holmium oxide fluoride [R-3m, #166] | DFT (r2SCAN) | average volume per atom: 12.8 Å3/atom